First-principles data

reaction Ir(C2H4)2(Cp)* → Ir(C2H4)2* + (Cp)* on Si-terminated IrSi(011) (axes b < a < c) / rev-vdW-DF2 (remark: the barrier may be far too high, as the path may not begin at the reactant's lowest pose; DFT didn't follow the whole path) / d(Ir–C) at the transition state for the bond being cleaved 2.23 angstrom / imaginary frequency of the transition state (magnitude, rigid slab) 27 1/cm / net charge on the adsorbate at the saddle point (Bader partitioning) -0.86 e / ZPVE correction to the forward barrier height -0.05 eV
the reaction Ir(C2H4)2* → Ir(C2H4)* + C2H4* on Ir(100) / rev-vdW-DF2 / d(Ir–C) at the transition state for the bond being cleaved 2.99 angstrom / imaginary frequency of the transition state (magnitude, rigid slab) 93 1/cm / net charge on the adsorbate at the saddle point (Bader partitioning) -0.08 e / ZPVE correction to the forward barrier height -0.02 eV